Simulation summary

The recoil ejection of H from the surface of rearranged form of bare monoclinic HfO2(001), then modified (added HCl: 0.9 per nm²) (topmost H, bonded to 1 surface O atom, initial velocity along the outward normal, 1.06 nm² supercell, T = 0 K) was studied in r²SCAN molecular dynamics (remark: not checked against measurements), where its Eth for recoil ejection equals 5.42 eV and its recoil-threshold to frozen-atom-removal energy ratio equals 1.02.

The recoil ejection of Cl from the surface of a-SiO2 with free OH (reconstructed) + 0.7 HCl nm⁻² (Cl recoil perpendicular to and away from the surface, site 0.33 Å below the outermost atom, 1 Cl–Si surface bond, cell area 1.45 nm², 0 K) was studied in r²SCAN molecular dynamics (remark: not checked against measurements; a learned potential made the glass), where its Eth for recoil ejection equals 6.58 eV and its recoil-threshold to frozen-atom-removal energy ratio equals 1.31.

Within r²SCAN molecular dynamics, the recoil ejection of ZnF from the surface of ZnO(10-10) (wurtzite), bare then modified, O ⟶ 2 F at 4.5 nm⁻² (ZnF with its bridging ligands kicked collectively along the outward normal, 1 Zn–O + 4 Zn–F + 1 F–Zn bonds to the surface, Zn depth 0.88 Å below the top atom, cell area 1.34 nm², 0 K) (remark: not checked against measurements; may be off, as the trajectory didn't conserve energy well; it passes close to another atom; the threshold for a recoil of one of its atoms alone could be quite different) is found to have a recoil energy threshold for removal of Zn as ZnF2 of 6.88 eV.